Simulation summary

Crystal  Case  Theory  Remark  Result
Si(100)-(2×1) with H-Si-Si-H surface dimers (one H per dimer atom)  reaction Si-H* + RuCpEt(CO)2 → Si-RuEt(CO)2* + CpH (RuCpEt(CO)2 = dicarbonyl(cyclopentadienyl)(ethyl)ruthenium), 1.18 nm² cell, gas at 10 Pa  transition-state theory on ωB97M-V//r²SCAN+rVV10  r2SCAN+rVV10 missed its lab check on sticking probabilities  Arrhenius activation energy of the reaction from the adsorbed state (250 °C) 2.13 eV; log10 of the rate constant of the reaction from the adsorbed state in s⁻¹ (250 °C) -7.3; log10 of the reverse rate constant in s⁻¹ (250 °C) 4.7; log10 of the reaction probability per collision (250 °C) -19.8
Ru (0001), bare  reaction [C4H9S]* + AlMe2(OiPr) → Me* + [C4H9S]AlMe(OiPr) (AlMe2(OiPr) = isopropoxodimethylaluminium) at a full inhibitor layer of butanethiol (bound by BuSH → C4H9S* + ½ H2; 5.7 per nm²), 1.57 nm² cell, gas at 10 Pa  transition-state theory on r²SCAN+rVV10  not checked against measurements; from a constrained structure, not a true saddle; with estimated vibrations  Arrhenius activation energy of the reaction from the adsorbed state (250 °C) 2.06 eV; log10 of the prefactor of the reaction from the adsorbed state in s⁻¹ (250 °C) 11.0; log10 of the rate constant of the reaction from the adsorbed state in s⁻¹ (250 °C) -8.9; log10 of the reaction probability per collision (250 °C) -23.2
non-crystalline Si₃N₄ with 4.3 surface NH₂ and 4.3 surface NH per square nanometer  reaction [C5H7O2]* + RuO4 → [C5H7O2]O2RuO2* at a full inhibitor layer of acetylacetone (enol) (bound by Hacac + NH2* → C5H7O2* + NH3; 3.4 per nm²), less one molecule per cell,, 1.16 nm² cell, gas at 10 Pa  transition-state theory on HSE06-D3(BJ)//r²SCAN+rVV10  not checked against measurements; an unconfirmed saddle; its edge-sharing tetrahedra may be unusually reactive; one patch of a glass that a learned potential made; the slab has a lower form; with estimated vibrations  Arrhenius activation energy of the reaction from the adsorbed state (250 °C) 0.22 eV; log10 of the rate constant of the reaction from the adsorbed state in s⁻¹ (250 °C) 9.5; log10 of the reverse rate constant in s⁻¹ (250 °C) -8.7; log10 of the forward rate per site in s⁻¹, ignoring the reverse reaction (250 °C) 2.0
methylated amorphous SiO2 (a model of SiOCH), with 2.8 Si-CH3 and 1.4 OH per nm²  reaction O-H* + RuCp2 → O-Ru(C5H5)* + CpH (RuCp2 = bis(cyclopentadienyl)ruthenium) at a full inhibitor layer of bis(dimethylamino)dimethylsilane (bound by SiMe2(NMe2)2 + H* → SiC4H12N* + C2H7N; 0.7 per nm²), 1.45 nm² cell, gas at 10 Pa  transition-state theory on ωB97M-V//r²SCAN+rVV10  not checked against measurements; one patch of a glass that a learned potential made; the slab may have a lower form; with estimated vibrations  Arrhenius activation energy of the reaction from the adsorbed state (250 °C) 2.74 eV; log10 of the rate constant of the reaction from the adsorbed state in s⁻¹ (250 °C) -14.3; log10 of the reverse rate constant in s⁻¹ (250 °C) 6.0; Arrhenius activation energy of desorption of the gaseous product (250 °C) 1.22 eV; log10 of the rate constant of desorption of the gaseous product in s⁻¹ (250 °C) 6.8; log10 of the reaction probability per collision (250 °C) -25.1
amorphous WO₃ with 4.1 × 10¹⁴ OH/cm² (model of W native oxide)  reaction O-H* + Ru(tmm)(CO)3 → O-Ru(CO)3(tmm·H)* (Ru(tmm)(CO)3 = tricarbonyl(trimethylenemethane)ruthenium) at a full inhibitor layer of (dimethylamino)trimethylsilane (bound by SiMe3(NMe2) + H* → SiC3H9* + C2H7N; 2.7 per nm²), 1.46 nm² cell, gas at 10 Pa  transition-state theory on HSE06-D3(BJ)//r²SCAN+rVV10  not checked against measurements; a higher saddle may lie on the way; one patch of a glass that a learned potential made; with estimated vibrations  Arrhenius activation energy of the reaction from the adsorbed state (250 °C) 3.11 eV; log10 of the rate constant of the reaction from the adsorbed state in s⁻¹ (250 °C) -16.9; log10 of the reverse rate constant in s⁻¹ (250 °C) 12.2; log10 of the forward rate per site in s⁻¹, ignoring the reverse reaction (250 °C) -26.5
amorphous HfO₂ surface with an OH density of 6.7 nm⁻²  reaction O-H* + HfCp(NMe2)3 → O-Hf(C5H5)(NMe2)2* + HNMe2 (HfCp(NMe2)3 = (cyclopentadienyl)tris(dimethylamido)hafnium) at a full inhibitor layer of (dimethylamino)trimethylsilane (bound by SiMe3(NMe2) + H* → SiC3H9* + C2H7N; 2.5 per nm²), less one molecule per cell,, 1.19 nm² cell, gas at 10 Pa  transition-state theory on r²SCAN+rVV10  not checked against measurements; one patch of a glass that a learned potential made; with estimated vibrations  Arrhenius activation energy of the reaction from the adsorbed state (250 °C) 0.59 eV; log10 of the prefactor of the reaction from the adsorbed state in s⁻¹ (250 °C) 10.3; log10 of the rate constant of the reaction from the adsorbed state in s⁻¹ (250 °C) 4.6; log10 of the reaction probability per collision (250 °C) -8.2
bare W(110)  reaction HfCp2Me2 → Hf(C5H5)2Me* + Me* (HfCp2Me2 = bis(cyclopentadienyl)dimethylhafnium) at a full inhibitor layer of 3-hexyne (bound by hexyne → C6H9* + ½ H2; 3.4 per nm²), less one molecule per cell,, 1.48 nm² cell, gas at 10 Pa  transition-state theory on rev-vdW-DF2//r²SCAN+rVV10  not checked against measurements; from a constrained structure, not a true saddle; with estimated vibrations  Arrhenius activation energy of the reaction from the adsorbed state (250 °C) 2.54 eV; log10 of the rate constant of the reaction from the adsorbed state in s⁻¹ (250 °C) -14.5; log10 of the forward rate per site in s⁻¹, ignoring the reverse reaction (250 °C) -22.8
bare Cu(111)  reaction SiMe2(nOct)(NMe2) → C12H28NSi* + H* (by C-H scission; SiMe2(nOct)(NMe2) = (dimethylamino)dimethyl(octyl)silane), 1.48 nm² cell, gas at 10 Pa  transition-state theory on rev-vdW-DF2//r²SCAN+rVV10  this method missed its lab check on sticking probabilities; crowded by its periodic images  Arrhenius activation energy of the reaction from the adsorbed state (250 °C) 1.14 eV; log10 of the rate constant of the reaction from the adsorbed state in s⁻¹ (250 °C) 1.2; log10 of the reverse rate constant in s⁻¹ (250 °C) 5.9; log10 of the reaction probability per collision (250 °C) -6.4
Mo (110), bare  reaction C5H7O2* + H2 → Hacac + H* at a full inhibitor layer of acetylacetone (enol) (bound by Hacac → C5H7O2* + ½ H2; 3.3 per nm²), 1.54 nm² cell, gas at 10 Pa  transition-state theory on optB88-vdW//r²SCAN+rVV10  r2SCAN+rVV10 missed its lab check on layers' densities and losses  Arrhenius activation energy of the reaction from the adsorbed state (250 °C) 0.82 eV; log10 of the rate constant of the reaction from the adsorbed state in s⁻¹ (250 °C) 1.3; log10 of the reverse rate constant in s⁻¹ (250 °C) 11.3; log10 of the reaction probability per collision (250 °C) -10.6
bare NiAl(110)  reaction aniline → NHPh* + H* (by N-H scission), 0.92 nm² cell, gas at 10 Pa  transition-state theory on r²SCAN+rVV10  this method missed its lab check on sticking probabilities  Arrhenius activation energy of the reaction from the adsorbed state (250 °C) 0.88 eV; log10 of the prefactor of the reaction from the adsorbed state in s⁻¹ (250 °C) 13.1; log10 of the rate constant of the reaction from the adsorbed state in s⁻¹ (250 °C) 4.6; log10 of the reverse rate constant in s⁻¹ (250 °C) 4.7; log10 of the reaction probability per collision (250 °C) -3.5
amorphous Ta2O5 with 4.7 OH per nm², carrying the product of O-H* + Ru(EtCp)2 → O-Ru(EtCp)* + EtCpH  reaction Ru(EtCp)* + H2 → RuH(EtCp)* + H* (with that H on an atom that held the fragment), 1.27 nm² cell, gas at 10 Pa  transition-state theory on ωB97M-V//r²SCAN+rVV10  not checked against measurements; one patch of a glass that a learned potential made; the adsorbed molecule has a nearly broken bond; the slab has a lower form  Arrhenius activation energy of the reaction from the adsorbed state (250 °C) 1.38 eV; log10 of the rate constant of the reaction from the adsorbed state in s⁻¹ (250 °C) -0.4; log10 of the forward rate per site in s⁻¹, ignoring the reverse reaction (250 °C) -6.3
TiN(111) + 1 ML O (next-layer N sites) + 1/3 ML H (on O)  reaction O-H* + Hf(NMe2)4 → O-Hf(NMe2)3* + HNMe2 (Hf(NMe2)4 = tetrakis(dimethylamido)hafnium) at a full inhibitor layer of trimethoxy(propyl)silane (bound by Si(nPr)(OMe)3 + H* → SiC5H13O2* + CH4O; 1.8 per nm²), 1.62 nm² cell, gas at 10 Pa  transition-state theory on r²SCAN+rVV10  not checked against measurements; an unconfirmed saddle; with estimated vibrations  Arrhenius activation energy of the reaction from the adsorbed state (250 °C) 2.56 eV; log10 of the prefactor of the reaction from the adsorbed state in s⁻¹ (250 °C) 9.9; log10 of the rate constant of the reaction from the adsorbed state in s⁻¹ (250 °C) -14.8; log10 of the reaction probability per collision (250 °C) -25.4
hydroxylated monoclinic ZrO₂(1̄11) with 4.5 bridging OH nm⁻²  reaction O-H* + Ru(EtCp)2 → O-Ru(EtCp)* + EtCpH (Ru(EtCp)2 = bis(ethylcyclopentadienyl)ruthenium) at a full inhibitor layer of 3-hexyne (bound by hexyne + H* → C6H11*; 3.0 per nm²), 1.33 nm² cell, gas at 10 Pa  transition-state theory on HSE06-D3(BJ)//r²SCAN+rVV10  not checked against measurements; from a constrained structure, not a true saddle; with estimated vibrations  Arrhenius activation energy of the reaction from the adsorbed state (250 °C) 5.81 eV; log10 of the rate constant of the reaction from the adsorbed state in s⁻¹ (250 °C) -43.5; log10 of the reaction probability per collision (250 °C) -56.2
amorphous TiO₂ surface with an OH density of 4.1 nm⁻²  reaction C4H9S* + H2 → BuSH + H* at a full inhibitor layer of butanethiol (bound by BuSH + OH* → C4H9S* + H2O; 2.7 per nm²), 1.46 nm² cell, gas at 10 Pa  transition-state theory on optB88-vdW//r²SCAN+rVV10  r2SCAN+rVV10 missed its lab check on layers' densities and losses; one patch of a glass that a learned potential made  Arrhenius activation energy of the reaction from the adsorbed state (250 °C) 1.01 eV; log10 of the rate constant of the reaction from the adsorbed state in s⁻¹ (250 °C) 0.3; log10 of the reverse rate constant in s⁻¹ (250 °C) 11.3; Arrhenius activation energy of desorption of the gaseous product (250 °C) 1.12 eV; log10 of the rate constant of desorption of the gaseous product in s⁻¹ (250 °C) 7.0; log10 of the reaction probability per collision (250 °C) -16.3
bare amorphous Al₂O₃ surface  reaction MoO2Cl2 → MoO2Cl* + Cl* at a full inhibitor layer of (dimethylamino)trimethylsilane (bound by SiMe3(NMe2) → SiC4H12N* + CH3*; 0.9 per nm²), 1.11 nm² cell, gas at 10 Pa  transition-state theory on HSE06-D3(BJ)//r²SCAN+rVV10  not checked against measurements; one patch of a glass that a learned potential made; with estimated vibrations  Arrhenius activation energy of the reaction from the adsorbed state (400 °C) 1.32 eV; log10 of the rate constant of the reaction from the adsorbed state in s⁻¹ (400 °C) 3.3; log10 of the reverse rate constant in s⁻¹ (400 °C) 6.2; log10 of the forward rate per site in s⁻¹, ignoring the reverse reaction (400 °C) 0.1
native cobalt oxide, modelled as wurtzite CoO(0001) with 5.7 bridging OH/nm²  reaction [C5H7O2]* + HfCl4 → Cl* + [C5H7O2]HfCl3* at a full inhibitor layer of acetylacetone (enol) (bound by Hacac + OH* → C5H7O2* + H2O; 2.8 per nm²), 1.40 nm² cell, gas at 10 Pa  transition-state theory on rev-vdW-DF2//r²SCAN+rVV10  not checked against measurements; from a constrained structure, not a true saddle; this method nearly closes the oxide's gap; with estimated vibrations  Arrhenius activation energy of the reaction from the adsorbed state (250 °C) 0.69 eV; log10 of the rate constant of the reaction from the adsorbed state in s⁻¹ (250 °C) 6.4; log10 of the reaction probability per collision (250 °C) 0.0